Calculated properties

Q: What does r²SCAN+rVV10 give for K2NiC25NPF10 (P1, triclinic)?
A: The atomic volume is 12.8 A^3/atom.

Task: estimate the r²SCAN+U result for GaBiCaO4 (Pbca, orthorhombic) (treated as non-magnetic).
Answer: atomic volume 15.7 A^3/atom